Simulation summary

| compound | space group | functional | volume [Å3/atom] |
|---|---|---|---|
| Mg6HfZr2In3 | C2/m | DFT (PBEsol) | 20.8 |